Calculated properties

Q: What does PBEsol ΔSCF on r2SCAN+rVV10 geometries give for a surface Zr atom (bonded to 6 O, and to Cl of the adsorbate; 0.9 Å below the adsorbate-free surface's top heavy atom; one of 2 alike) beside intact adsorbed SiCl4 on pristine monoclinic ZrO2(-111) (surface concentration Γ = 0.75 nm⁻²) (remark: its lab check passed, but had no case like this; at best metastable, as a reacted form is lower; less sure for a transition metal in a compound)?
A: The Zr 3d5/2 BE shift from the substrate signal is 0.07 eV.